Computed values

Q: What does ωB97M-V/SMD//B3LYP-D4 with no outer waters give for the [Ta(O2)2(OH)3]²⁻ anion in water (distorted pentagonal bipyramidal, singlet, ligand bound by 4 O; ligand, in any protonation state: peroxide)?
A: The Ta partial atomic charge (IAO) is 1.90 e, the mean IAO group charge of a coordinated O2 unit is -1.14 e, the average OH ligand charge (IAO) is -0.54 e and the IAO charge on the most positive H is 0.392 e.

Q: What does ωB97M-V/SMD//B3LYP-D4 with no outer waters give for the aqueous species TaF5(OH)⁻ (six-coordinate octahedral, total spin 0)?
A: The Ta partial atomic charge (IAO) is 2.17 e, the average IAO charge per F ligand is -0.57 e, the IAO fragment charge of the hydroxido ligand is -0.33 e and the IAO charge on the most positive H is 0.435 e.

Q: What does ωB97M-V/SMD//B3LYP-D4 with no outer waters give for the aqueous [Ta(H2P2O7)(OH)3(H2O)] complex (distorted octahedral, singlet, ligand bound by 2 phosphoryl O, protonated at phosphoryl O ×2; ligand, in any protonation state: pyrophosphate)?
A: The Ta partial atomic charge (IAO) is 2.01 e, the sum of IAO partial charges over the atoms of the H2P2O7 ligand is -1.18 e, the average OH ligand charge (IAO) is -0.33 e, the q_IAO(H2O ligand) is 0.16 e and the IAO charge on the most positive H is 0.452 e.

Q: What does ωB97M-V/SMD//B3LYP-D4 with no outer waters give for aqueous [TaO(OH)3(H2O)2] (distorted octahedral, singlet)?
A: The Ta partial atomic charge (IAO) is 1.89 e, the average OH ligand charge (IAO) is -0.46 e, the IAO group charge averaged over the water ligands is 0.16 e, the O(oxo) IAO charge is -0.81 e and the IAO charge on the most positive H is 0.441 e.

Q: What does ωB97M-V/SMD//B3LYP-D4 with no outer waters give for the aqueous [TaO(NH3)(OH)3(H2O)] complex (dist. oct., spin mult. 1)?
A: The Ta partial atomic charge (IAO) is 1.88 e, the intrinsic atomic orbital charge on the ammonia ligand is 0.23 e, the q_IAO(H2O ligand) is 0.13 e, the average OH ligand charge (IAO) is -0.48 e, the O(oxo) IAO charge is -0.81 e and the IAO charge on the most positive H is 0.432 e.

Q: What does ωB97M-V/SMD//B3LYP-D4 with no outer waters give for aqueous [TaO(C3H7NO2)(OH)3(H2O)] (distorted octahedral, singlet, ligand bound by 1 carboxyl O, protonated at amine N; ligand, in any protonation state: L-alaninate)?
A: The Ta partial atomic charge (IAO) is 1.87 e, the intrinsic atomic orbital charge on the L-alaninate ligand is 0.36 e, the O(oxo) IAO charge is -0.82 e, the average OH ligand charge (IAO) is -0.48 e, the q_IAO(H2O ligand) is 0.05 e and the IAO charge on the most positive H is 0.420 e.